First-principles data

At the r²SCAN level, RuFe4Mo in F-43m, no. 216 shows a DOS(E_F) of 1.11 per eV per atom.
At the r²SCAN level, Gd2FeCoSi2 in P-4m2 shows a DOS(E_F) of 0.69 per eV per atom.
At the r²SCAN level, ZrNiAuAl in P63mc shows a DOS(E_F) of 0.48 per eV per atom.
At the r²SCAN level, FeNiPd14 in Amm2 shows a DOS(E_F) of 0.97 per eV per atom.
According to r²SCAN, GaZnAg2Cu in Imm2, no. 44 has a DOS(E_F) of 0.26 per eV per atom.
According to r²SCAN, Sn9In2Sr3 in Immm, no. 71 has a DOS(E_F) of 0.44 per eV per atom.
At the r²SCAN level, Zn4ZrSc in Immm, no. 71 shows a DOS(E_F) of 0.65 per eV per atom.
At the r²SCAN level, GaFeV2 in F-43m, no. 216 shows a DOS(E_F) of 0.12 per eV per atom.
At the r²SCAN level, Zn3TaHf4 in P4/mmm, no. 123 shows a DOS(E_F) of 0.64 per eV per atom.
According to r²SCAN, Tb2Rh3Sn5 in Cmc21 has a DOS(E_F) of 0.40 per eV per atom.
At the r²SCAN level, AlZnCuMg3Y3 in P-6, no. 174 shows a DOS(E_F) of 0.59 per eV per atom.
According to r²SCAN, La2YMg in P4mm has a DOS(E_F) of 0.88 per eV per atom.
At the r²SCAN level, AlPtSi in F-43m, no. 216 shows a DOS(E_F) of 0.30 per eV per atom.
At the r²SCAN level, LaEu2Pt3Pb3 in Amm2 shows a DOS(E_F) of 0.93 per eV per atom.
According to r²SCAN, Al3AgPd4La2 in P-4m2, no. 115 has a DOS(E_F) of 0.55 per eV per atom.
According to r2SCAN+rVV10, BiSrBa in F-43m, no. 216 has a DOS(E_F) of 0.55 per eV per atom.
At the r²SCAN level, BiAlGa in P-1, no. 2 shows a DOS(E_F) of 0.37 per eV per atom.
At the r²SCAN level, LaPdCuSn2 in P21/m shows a DOS(E_F) of 0.43 per eV per atom.
At the r²SCAN level, Mg2Ga3 in P4/mbm shows a DOS(E_F) of 0.33 per eV per atom.
According to r²SCAN, AlPd5 in Pnma, no. 62 has a DOS(E_F) of 0.55 per eV per atom.
At the r²SCAN level, Cu15Rh2Sr2 in R-3m, no. 166 shows a DOS(E_F) of 0.48 per eV per atom.
According to r2SCAN+rVV10, Pd2AgTe4 in Fd-3m, no. 227 has a DOS(E_F) of 0.59 per eV per atom.
At the r²SCAN level, Sc5As2Se2 in Cmce, no. 64 shows a DOS(E_F) of 0.59 per eV per atom.
At the r²SCAN level, ReWTi in Cmcm, no. 63 shows a DOS(E_F) of 0.39 per eV per atom.
At the r²SCAN level, Pd7InGa2 in I4/mmm shows a DOS(E_F) of 0.22 per eV per atom.
According to r²SCAN, AgRuSc2 in Fm-3m, no. 225 has a DOS(E_F) of 0.56 per eV per atom.
At the r2SCAN+U level, AlCrGeO6 in P42nm shows a DOS(E_F) of 0.082 per eV per atom.
At the r2SCAN+rVV10 level, FeTc2O8 in C2/m shows a DOS(E_F) of 0.22 per eV per atom.
According to r²SCAN, Cu2Y3B2N3 in I4/mmm, no. 139 has a DOS(E_F) of 0.25 per eV per atom.
According to r²SCAN, Pt2IrGe4 in C2/m, no. 12 has a DOS(E_F) of 0.23 per eV per atom.
According to r²SCAN, Ag5Al3 in Fmm2 has a DOS(E_F) of 0.32 per eV per atom.
According to r²SCAN, Ga3Zn4CuLa2 in P-4m2, no. 115 has a DOS(E_F) of 0.39 per eV per atom.